Simulation summary

| formula | symmetry | theory | volume [Å³ per atom] |
|---|---|---|---|
| Nb10C7 | C2/m | r2SCAN | 13 |
| CaTiTeO6 | No. 7 | r2SCAN | 12 |
| Na2CuAs | P63/mmc | r2SCAN | 20 |
| Ag3VSe4 | P-43m | PBE | 30 |
| RbNiWCl6 | No. 17 | r2SCAN+U+rVV10 | 28 |
| Bi2NiTiO6 | No. 7 | r2SCAN | 12 |
| Ca2SiB7 | No. 26 | r2SCAN | 12 |
| rubidium tetraiodozincate | No. 11 | r2SCAN+rVV10 | 42 |